First-principles data

Cu7Ag (Fm-3m) by r²SCAN -> average volume per atom 12 Å3/atom
Cu16Mg8PtGe7Te32 (I-42m) by r2SCAN+rVV10 -> average volume per atom 28 Å3/atom
BiCuS (P1) by r²SCAN -> average volume per atom 24 Å3/atom
P4O7S (P-1) by r2SCAN+rVV10 -> average volume per atom 15 Å3/atom
Tb2PbTe (I4_1/amd) by r²SCAN -> average volume per atom 30 Å3/atom
PdSO3 (P2_1/m) by r2SCAN+rVV10 -> average volume per atom 14 Å3/atom
zincblende MgSe by r2SCAN+rVV10 -> average volume per atom 26 Å3/atom
Cu9Al27As17NSe18 (Pmm2) by r2SCANh -> average volume per atom 22 Å3/atom
HfSi2O6 (Ibam) by r²SCAN -> average volume per atom 16 Å3/atom
In7AlAs8 (F-43m) by HSE -> average volume per atom 28 Å3/atom
Mg31Ru32SnP32 (Cm) by r²SCAN -> average volume per atom 15 Å3/atom
NaGdSe2 (R-3m) by r²SCAN -> average volume per atom 26 Å3/atom
Rb2Se2O5 (P1) by r2SCAN+rVV10 -> average volume per atom 20 Å3/atom
TiBi (P4/nmm) by rev-vdW-DF2 -> average volume per atom 24 Å3/atom
Cu4ZrTe4 (I-42m) by r²SCAN -> average volume per atom 25 Å3/atom
tetragonal TmAgTe2 by r2SCAN+rVV10 -> average volume per atom 28 Å3/atom
Sr32TiV7N32 (P1) by r²SCAN -> average volume per atom 19 Å3/atom
Cs4TlI5 (I4) by r2SCAN+rVV10 -> average volume per atom 54 Å3/atom
InAlTe2 (I4/mcm) by r2SCAN+rVV10 -> average volume per atom 30 Å3/atom
ErIn(BO3)2 (R-3) by r²SCAN -> average volume per atom 11 Å3/atom
ThFe2Si2 (I4/mmm) by r²SCAN -> average volume per atom 16 Å3/atom
In2SnTe (P4/nmm) by r²SCAN -> average volume per atom 31 Å3/atom
MgZn4S5 (Cmc2_1) by r²SCAN -> average volume per atom 20 Å3/atom
HfTiO4 (Cmmm) by r²SCAN -> average volume per atom 11 Å3/atom